cubic MnRh2Ti [Fm-3m]; r²SCAN+rVV10 (remark: doubtful); mean carrier speed at the Fermi energy: 3.695 10⁵ m/s
rhombohedral CuGaAsCl [R3m]; RPBE+D3; mean carrier speed at the Fermi energy: 3.773 10⁵ m/s
rock-salt AgF [Fm-3m], +2.4% uniaxial strain along [001], other dimensions held; TPSS; mean carrier speed at the Fermi energy: 2.212 10⁵ m/s
CoZnO2 [P3m1], -2% biaxial strain in the (0001) plane; DFT-LDA (remark: not the ground state); mean carrier speed at the Fermi energy: 1.505 10⁵ m/s; spin polarization ratio near the Fermi energy: -40.52 %; maximum local spin moment: 2.125 μB; total energy per atom referenced to zero strain: 6.285 meV/atom; average in-plane normal stress (+ tensile, − compressive): -4.430 GPa
trigonal AgIn [P3m1], +0.8% uniaxial strain parallel to [0001]; DFT (PBEsol); mean carrier speed at the Fermi energy: 9.388 10⁵ m/s; total energy per atom referenced to zero strain: 0.374 meV/atom; stress along the uniaxial loading direction (positive for tension): 0.567 GPa
fcc cadmium; WC (remark: doubtful); mean carrier speed at the Fermi energy: 14.75 10⁵ m/s
hexagonal titanium nitride [P63/mmc], same cell size and shape as HfN; RPBE (remark: doubtful); mean carrier speed at the Fermi energy: 2.804 10⁵ m/s
trigonal AuGaTe2 [P3m1], +2% equibiaxial strain in (0001); r²SCAN+D4 (remark: doubtful); mean carrier speed at the Fermi energy: 3.562 10⁵ m/s
hexagonal TaGe [P63/mmc]; DFT (PBEsol) (remark: doubtful); mean carrier speed at the Fermi energy: 3.663 10⁵ m/s
MgGePBi [R3m], +0.8% uniaxial strain along [1-100]; DFT (PBE); mean carrier speed at the Fermi energy: 7.472 10⁵ m/s; total energy per atom referenced to zero strain: 0.292 meV/atom
L12 trinickel silicide; r2SCAN meta-GGA; mean carrier speed at the Fermi energy: 1.725 10⁵ m/s
B2 AlCo [Pm-3m]; SCAN; mean carrier speed at the Fermi energy: 3.069 10⁵ m/s
TcO3 [Pm-3m]; DFT-LDA; mean carrier speed at the Fermi energy: 7.759 10⁵ m/s; Voigt–Reuss–Hill shear modulus: 128.5 GPa; Hill-averaged Young's modulus: 328.6 GPa; C11: 629.0 GPa; C12: 56.56 GPa; C44: 70.08 GPa
SnGe [R-3m]; DFT (PBE) (remark: doubtful); mean carrier speed at the Fermi energy: 7.108 10⁵ m/s
1T-platinum ditelluride; DFT-LDA (remark: doubtful); mean carrier speed at the Fermi energy: 5.453 10⁵ m/s
cubic NiCu [Pm-3m]; DFT (PBE); mean carrier speed at the Fermi energy: 2.155 10⁵ m/s; maximum local spin moment: 0.172 μB